Task: estimate the r2SCAN result for CaIrAl5Ga (P4mm).
Answer: theoretical density 4.816 g cm⁻³, mean NN distance 2.590 angstrom, a 4.204 angstrom, unit-cell edge length c 8.526 angstrom, average distance from Ga to its 5 nearest neighbors 2.606 angstrom and average distance from Al to its 5 nearest neighbors 2.634 angstrom

Q: What does PBEsol give for Ag4CuIrNi6 (Imm2, no. 44)?
A: The theoretical density is 11.19 g cm⁻³, the mean NN distance is 2.560 angstrom, the a is 3.771 angstrom, the b-axis lattice constant is 7.230 angstrom, the unit-cell edge length c is 11.31 angstrom and the average distance from Cu to its 12 nearest neighbors is 2.617 angstrom.

Q: What does PBEsol give for AgAl4Co6Rh5 (Cm, no. 8)?
A: The theoretical density is 8.943 g cm⁻³, the mean NN distance is 2.453 angstrom, the a is 10.20 angstrom, the b-axis lattice constant is 7.789 angstrom, the unit-cell edge length c is 6.596 angstrom and the conventional-cell β is 129.8 degrees.

Task: estimate the r2SCAN+D3(BJ) result for SeTe3V6 (Amm2, no. 38).
Answer: theoretical density 6.923 g cm⁻³, mean NN distance 2.628 angstrom, a 4.572 angstrom, b-axis lattice constant 4.571 angstrom, unit-cell edge length c 17.61 angstrom and average distance from Te to its 5 nearest neighbors 2.763 angstrom

Task: estimate the r2SCAN result for Fe2Pd4Ni5 (C2/m).
Answer: theoretical density 10.02 g cm⁻³, mean NN distance 2.524 angstrom, a 13.28 angstrom, b-axis lattice constant 3.648 angstrom, unit-cell edge length c 5.898 angstrom and conventional-cell β 105.5 degrees

Q: What does r2SCAN give for Ag3Cd2Mg4Y3 (Imm2, no. 44)?
A: The theoretical density is 5.820 g cm⁻³, the mean NN distance is 3.013 angstrom, the a is 4.966 angstrom, the b-axis lattice constant is 14.91 angstrom, the unit-cell edge length c is 7.033 angstrom and the average distance from Mg to its 8 nearest neighbors is 3.042 angstrom.

Q: What does r2SCAN give for Mg4Rh8AlSi3 (Pm-3m)?
A: The theoretical density is 8.054 g cm⁻³, the mean NN distance is 2.569 angstrom, the a is 5.969 angstrom, the average distance from Si to its 8 nearest neighbors is 2.574 angstrom and the average distance from Al to its 8 nearest neighbors is 2.616 angstrom.

Q: What does r2SCAN give for Al4GeSnTe2 (I-4, no. 82)?
A: The theoretical density is 4.041 g cm⁻³, the mean NN distance is 2.557 angstrom, the a is 6.098 angstrom, the unit-cell edge length c is 12.25 angstrom, the average distance from Ge to its 4 nearest neighbors is 2.463 angstrom and the average distance from Sn to its 4 nearest neighbors is 2.623 angstrom.

Q: What does PBEsol give for Cd3Hg4Te8Zn (Cm, no. 8)?
A: The theoretical density is 6.848 g cm⁻³, the mean NN distance is 2.771 angstrom, the a is 30.98 angstrom, the b-axis lattice constant is 4.561 angstrom, the unit-cell edge length c is 7.901 angstrom and the conventional-cell β is 104.8 degrees.

Q: What does r2SCAN give for AlGa5V4 (P1, no. 1)?
A: The theoretical density is 6.738 g cm⁻³, the mean NN distance is 2.601 angstrom, the a is 4.862 angstrom, the b-axis lattice constant is 4.923 angstrom, the unit-cell edge length c is 6.790 angstrom and the average distance from Al to its 12 nearest neighbors is 2.757 angstrom.

Task: estimate the r2SCAN result for AgBa4Cu3Sb4Sr4 (P-43m, no. 215).
Answer: theoretical density 5.302 g cm⁻³, mean NN distance 3.491 angstrom, a 8.081 angstrom, average distance from Ag to its 8 nearest neighbors 3.512 angstrom and average distance from Cu to its 8 nearest neighbors 3.495 angstrom

Q: What does HSE06 give for BaO4SrZn2 (Amm2, no. 38)?
A: The theoretical density is 5.931 g cm⁻³, the mean NN distance is 2.148 angstrom, the a is 5.902 angstrom, the b-axis lattice constant is 3.409 angstrom, the unit-cell edge length c is 11.68 angstrom and the average distance from Ba to its 6 nearest neighbors is 2.726 angstrom.

Task: estimate the r2SCAN result for Ag3InPd3Sb (Imm2, no. 44).
Answer: theoretical density 10.40 g cm⁻³, mean NN distance 2.775 angstrom, a 4.787 angstrom, b-axis lattice constant 4.793 angstrom, unit-cell edge length c 12.23 angstrom and average distance from Ag to its 10 nearest neighbors 2.895 angstrom

Q: What does HSE06 give for Al3As2Ga2PSb2 (C2, no. 5)?
A: The theoretical density is 4.343 g cm⁻³, the mean NN distance is 2.482 angstrom, the a is 5.825 angstrom, the b-axis lattice constant is 29.06 angstrom, the unit-cell edge length c is 5.826 angstrom and the conventional-cell β is 90.02 degrees.

Q: What does HSE06 give for Cu4S5SeSi2 (Cm, no. 8)?
A: The theoretical density is 4.147 g cm⁻³, the mean NN distance is 2.186 angstrom, the a is 6.480 angstrom, the b-axis lattice constant is 11.06 angstrom, the unit-cell edge length c is 6.140 angstrom and the conventional-cell β is 90.59 degrees.

Task: estimate the PBEsol result for CoNi3Pt4 (I4/mmm, no. 139).
Answer: theoretical density 16.38 g cm⁻³, mean NN distance 2.609 angstrom, a 5.357 angstrom, unit-cell edge length c 7.176 angstrom, average distance from Co to its 12 nearest neighbors 2.632 angstrom and average distance from Ni to its 12 nearest neighbors 2.632 angstrom